Compound  Symmetry  Theory  E_f [eV per atom]
MgCd2Te3  Cmc21  HSE06  -0.74